Simulation summary

crystal, system, theory, remark, result
(101) surface of α-cristobalite SiO2 with 4.9 Q³ silanols/nm², "band of the umbrella of CH3 bonded to O (mixed with the antisymmetric deformation of CH3 bonded to O; 3 modes per cell) at the reacting site after the step O-H* + Si(nPr)(OMe)3 → O-Si(nPr)(OMe)2* + MeOH, 1.6 nm² per periodic cell", PBEsol, such values missed their lab check in r2SCAN+rVV10; the product may have lower forms, harmonic wavenumber (intensity-weighted mean) 1412 cm-1
Si(001)-(2×1) slab with the remaining surface sites passivated by chlorine, "band of the bend of SeH bonded to Si (one mode per cell) at the reacting site after the step H2Se(g) → SeH* + H* (at the two atoms of one dimer (bare Si and bare Si)), 2.4 nm² per periodic cell", rev-vdW-DF2, the product may have lower forms, harmonic wavenumber 651 cm-1